1. Pca2_1 Hf$_{0.5}$Zr$_{0.5}$O$_{2}$ (001) slab in vacuum (6 cation layers), polarization along c, alternating Hf and Zr planes, 1×2 surface cell, 2 × (OH⁻ on +P, H⁺ on −P), 2 Dy on Hf sites and 1 O vacancy per 53 Å² cell, dopants mid-film: LDA on r2SCAN+rVV10 geometries (remark: not checked against measurements; includes the doped film's leaving its phase; includes a move of the O vacancy to the surface) doping energy per Dy atom, bixbyite Dy$_{2}$O$_{3}$ source and m-HfO$_{2}$ sink -0.316 eV per Dy
2. Pca2_1 ZrO$_{2}$ (001) slab in vacuum (6 cation layers), polar c axis, 1×2 cell, 2 OH⁻ on the P+ face and 2 H⁺ on the P− face, 2 Dy_Zr + 1 V_O per 53 Å² cell, Dy in the outermost cation layer of the P+ face: PBEsol on r2SCAN+rVV10 geometries (remark: not checked against measurements; includes a lasting rearrangement of the host) doping energy per Dy atom, bixbyite Dy$_{2}$O$_{3}$ source and m-ZrO$_{2}$ sink -0.216 eV per Dy
3. m-HfO$_{2}$ ($\bar{1}$11) slab in vacuum (P21/c, 6 cation layers), bare slab, 2 Dy_Hf + 1 V_O per 44 Å² cell, Dy in the 2nd cation layer: r2SCAN on r2SCAN+rVV10 geometries (remark: not checked against measurements; includes a move of the O vacancy to the surface) doping energy per Dy atom, bixbyite Dy$_{2}$O$_{3}$ source and m-HfO$_{2}$ sink 0.317 eV per Dy, change in the vacuum level difference across the slab relative to the undoped slab (surface closer to the dopants minus surface farther away) -0.40 eV